Simulation summary

At the r2SCAN+rVV10 level, the removal of one surface atom as SiF4(g) on clean p(2×2)-reconstructed Si(100) surface with asymmetric (buckled) dimers after uptake of 6.8 HF/nm² (in-plane supercell area: 1.18 nm2) (remark: not checked against measurements; a rebuilt layer, which a real surface needn't reach; an upper bound) shows a removal energy (at the easiest site found, with any ligands taken from the surface) of 2.56 eV.
At the rev-vdW-DF2//r2SCAN+rVV10 level, the removal of one surface atom as GeCl(g) on slab of Si$_{0.5}$Ge$_{0.5}$(100)-(2×1) with each dimer atom's dangling bond saturated by one Cl and a further 1.6 O atoms adsorbed per nm² (in-plane supercell area: 1.23 nm2) (remark: not checked against measurements; a rebuilt layer, which a real surface needn't reach; an upper bound; one random arrangement of the alloy) shows a removal energy (at the easiest site found, with any ligands taken from the surface) of 3.93 eV.
According to r2SCAN+rVV10, the removal of one surface atom as Al(g) on O adsorbed on clean Al(111), coverage 29.0 nm⁻² (in-plane supercell area: 0.83 nm2) (remark: not checked against measurements; a rebuilt layer, which a real surface needn't reach; an upper bound) has a removal energy (at the easiest site found, with any ligands taken from the surface) of 3.87 eV.